DFT results

4H-silicon carbide, input structure: variant 2 in space group P63mc / MACE-MPA-0 (machine-learned potential) / energy per atom referenced to form 1 in space group P63mc 1.20 meV atom⁻¹
2H-zinc sulfide, initialized in the wurtzite phase / PET-OMat-S (machine-learned potential) / energy per atom referenced to form 1 in space group P63mc 2.04 meV atom⁻¹